First-principles data

According to r2SCAN meta-GGA, a Ga atom (bonded to 4 O at 1.80 to 1.89 Å) (the higher in coupling of 2 such) in amorphous InGaZnO4 (cooled at 270 K/ps) (defect-free, quenched sample 8) (remark: such values missed their lab check; a learned potential made the glass) has a quadrupole coupling C_Q of ⁷¹Ga of -12.5 MHz and a field-gradient asymmetry η of 0.81.